Formula	Space group	Method	Result
AgPd2NiSc4	R-3m, no. 166	r²SCAN	theoretical bandgap energy 0.00 eV
Mn2La3Ge7	Cmmm, no. 65	r²SCAN	largest sphere-integrated spin magnetic moment 3.17 Bohr magnetons
AgTlNaCl3	P21/m, no. 11	r²SCAN+rVV10	E(VB) − E(VB−1) 0.08 eV
ZnAu2Y3	P4/mmm, no. 123	r²SCAN	CIE 1976 lightness 73; CIE a* -1; CIELAB b* 7; C* 7
MgVO5As	P212121, no. 19	r²SCAN	mean Bader basin volume V_Bader of Mg 5.6 Å3; mean Bader basin volume V_Bader of V 8.2 Å3; mean Bader basin volume V_Bader of As 7.6 Å3; mean Bader basin volume V_Bader of O 16.0 Å3
Fe4O5F3	P1, no. 1	r²SCAN+U	electron band mass 1.80 m_0
Sn2AlGaCa3	Imm2, no. 44	r²SCAN	Sn 5s orbital occupancy per atom 1.5; Sn 5s-band center vs. EF (occupied states) -7.56 eV; Sn 5p orbital occupancy per atom 3.7; Sn 5p-band center vs. EF (occupied states) -2.19 eV
In15SnBi4	P4/mmm	r²SCAN+rVV10	plasma frequency ωp 7.08 eV; Fermi-surface rms average of vF 11.1 ×10⁵ m/s; electrical resistivity times electron MFP 11.6 ×10⁻¹⁶ Ω m²; lowest Drude plasma frequency 7.00 eV; max. plasma freq. 7.24 eV; product of resistivity and electron mean free path along the most favourable axis 11.5 ×10⁻¹⁶ Ω m²
AuAgBa2	Pmc21, no. 26	r²SCAN	stiffness coefficient c44 13.3 GPa; stiffness coefficient c55 14.5 GPa; stiffness coefficient c66 16.4 GPa
RuMo4	C2/m, no. 12	r²SCAN	E_form 0.09 eV per atom
GaIrNi3	P21/c, no. 14	r²SCAN	density of states at the Fermi energy 0.79 per eV per atom
ordered ScMg0.5Zn0.5Pd2	R-3m, no. 166	r²SCAN	resistivity–mean free path product along the worst axis 8.76 ×10⁻¹⁶ Ω m²